BaCaGa4O8 in Imm2, at 5 GPa; HSE06 hybrid DFT; theoretical lowest direct bandgap 5.062 eV
Zr2PtS6 in P-3m1; r2SCAN+D3(BJ); theoretical lowest direct bandgap 1.456 eV
TaKAs2 in No. 122, under biaxial strain of +1.6% in the (001) plane, other dimensions fixed; DFT (PBEsol); theoretical lowest direct bandgap 0.670 eV
AlGaN2 in No. 160; HSE06 hybrid DFT; theoretical lowest direct bandgap 3.883 eV
HgZnCd2Be2S6 in No. 8, [100]–[010] shear strain: +1.5%; r2SCAN meta-GGA; theoretical lowest direct bandgap 1.753 eV
YIn2AlN4 in Cmmm; HSE06 hybrid DFT; theoretical lowest direct bandgap 1.444 eV
Al4ZnAs4S in No. 160, under biaxial strain of +2.4% in the (0001) plane, other dimensions fixed; HISS; theoretical lowest direct bandgap 2.557 eV
InAlAsSb in P3m1; r2SCAN meta-GGA; theoretical lowest direct bandgap 0.349 eV